Formula, Case, Functional, Remark, Distance of closest approach r0 at E = 1000 eV [angstrom], Distance of closest approach r0 at E = 3000 eV [angstrom]
free pair of neutral chlorine and molybdenum atoms, "lowest electronic state found, head-on collision, by centre-of-mass energy", scalar-relativistic CCSD(T), not checked against measurements, 0.548, 0.3746